CaCd$_2$S$_3$ [C2/m, no. 12], lattice parameters set to CaMg$_2$S$_3$ values; r²SCAN; electron effective mass: 0.44 m_e
2H beta-CuCNS, -4.5% strain along the [11$\bar{2}$0] axis, no transverse cell relaxation; GGA-PBEsol; electron effective mass: 0.73 m_e
GaAl$_6$P$_2$As$_5$ [Imm2, no. 44]; r²SCAN (remark: doubtful); electron effective mass: 0.36 m_e
LaInCl$_6$ [C2/c, no. 15], lattice parameters set to YInCl$_6$ values; rev-vdW-DF2; electron effective mass: 0.82 m_e
Cu$_2$MoO$_4$ [Fd$\bar{3}$m, no. 227]; HSE (remark: doubtful); electron effective mass: 1.78 m_e
LiCa$_2$AgCl$_6$ [R3, no. 146]; GGA-PBEsol; electron effective mass: 0.48 m_e
C$_6$H$_4$BClF$_3$AsO$_2$ [C2/c, no. 15]; DFT-LDA; electron effective mass: 3.77 m_e
C10H6Cl2N2S2 [P-1], at 4 GPa; HSE06+D3; electron effective mass: 0.78 m_e
Mg3HgTeSe3 [Imm2]; r²SCAN; electron effective mass: 0.18 m_e
silver thiogallate [P3m1, no. 156]; HISS (remark: doubtful: the cells may differ in a second way, such as a distortion that only some of them made, so their differences needn't come from the stated change); electron effective mass: 0.35 m_e
GaAl$_2$N$_3$ [Amm2, no. 38]; GGA-PBEsol; electron effective mass: 0.26 m_e
ordered Ga$_{0.875}$Al$_{0.125}$S [P3m1, no. 156]; vdW-DF2; electron effective mass: 0.19 m_e
PS$_3$F [Pc, no. 7], under biaxial strain of +1.2% in the (100) plane; r2SCAN+D3(BJ); electron effective mass: 1.48 m_e
Pb$_5$MgSe$_6$ [C2/m, no. 12]; EV93 (remark: doubtful); electron effective mass: 0.22 m_e
Sn3STe2 [Cm]; HSE; electron effective mass: 0.13 m_e
ordered Sn$_{1.5}$GeSi$_{0.5}$N$_4$ [R3m, no. 160], ε_[1$\bar{1}$00] = +1%, uniaxial; r²SCAN; electron effective mass: 0.21 m_e
selenium dioxide [Pmc2$_1$, no. 26], under biaxial strain of -2% in the (010) plane; r2SCAN+D3(BJ); electron effective mass: 1.47 m_e
CaF2 [Fm-3m], -3% biaxial strain in the (110) plane; HSE; electron effective mass: 0.55 m_e
Ba$_2$HgMoO$_6$ [Fm$\bar{3}$m, no. 225]; DFT-LDA; electron effective mass: 2.73 m_e
Mg$_2$ZnO$_3$ [P2$_1$/m, no. 11]; LAK; electron effective mass: 0.35 m_e
β-germanium nitride [P6$_3$/m, no. 176], under biaxial strain of +3% in the (11$\bar{2}$0) plane; r²SCAN; electron effective mass: 0.23 m_e
BeMg$_3$TeS$_3$ [Amm2, no. 38]; GGA-PBEsol; electron effective mass: 0.31 m_e
VOBr3 [Aem2]; rev-vdW-DF2 (remark: doubtful); electron effective mass: 3.03 m_e
zinc aluminum selenide [R$\bar{3}$m, no. 166], under biaxial strain of +1% in the (0001) plane; HSE06+D3; electron effective mass: 0.18 m_e